First-principles data

Task: estimate the SevenNet-0 (machine-learned potential) result for an O_i^{0} center in gallium aluminum phosphide (GaAlP2) [No. 160] (in-plane biaxial strain of +4.5%, (0001) orientation (pseudocubic {111}), 28-atom simulation cell, elemental phases as reference).
Answer: formation energy -1.65 eV

Q: What does optB88-vdW give for a C_Si^{0} center (next to 4 C) in Sn2Si3C4Ge [No. 8] (30-atom supercell, referenced to the pure elements) (remark: doubtful: it includes the strain energy of another functional's geometry)?
A: The formation energy is 4.66 eV.

Task: estimate the WC result for a neutral O vacancy in Ni2GeO4 [Fd-3m] (28-atom cell, from the pure elements) (remark: doubtful: it includes the strain energy of another functional's geometry).
Answer: formation energy 3.12 eV

Task: estimate the DFT (LDA) result for a neutral W vacancy (next to 1 S and 5 Se) in WSSe [Cm] (24-atom cell, from the pure elements) (remark: doubtful: it includes the strain energy of another functional's geometry).
Answer: formation energy 4.90 eV

Task: estimate the DFT-r2SCAN result for a v_O^{0} center in WO3 (tungstia) [No. 221] (32-atom simulation cell, W-rich chemical potentials) (remark: doubtful: it includes the strain energy of another functional's geometry).
Answer: formation energy 0.64 eV

Q: What does SevenNet-l3i5 (machine-learned potential) give for a neutral O vacancy (5-fold site) in SrBe3O4 [P-62c] (48-atom cell, from the pure elements)?
A: The formation energy is 6.73 eV.

Q: What does SevenNet-l3i5 (machine-learned potential) give for a neutral P-on-Lu antisite in zircon-type LuPO4 [I41/amd] (36-atom cell, from the pure elements)?
A: The formation energy is 9.45 eV.

Q: What does PET-OMat-S+D3(BJ) (machine-learned potential) give for a v_Zn^{0} center in magnesium zinc oxide (Mg3ZnO4) [No. 111] (biaxially strained by -1% in the (001) plane, supercell of 32 atoms, pure-element chemical potentials)?
A: The formation energy is 6.27 eV.